{"formula": "Au_5 supported on the 0.5 ML (2×1) phase of O chemisorbed in the threefold hollows of W(110)", "case": "lowest heaped or upright form", "xc": "r2SCAN+rVV10", "shortest Au-Au distance within the cluster [Å]": 2.64, "shortest distance to a surface W atom [Å]": 2.72, "net Bader charge on the cluster [e]": -1.10, "net Hirshfeld spin moment on the cluster [μB]": 0.0, "adhesion energy against the free cluster frozen in this shape (positive if bound) [eV]": 8.07}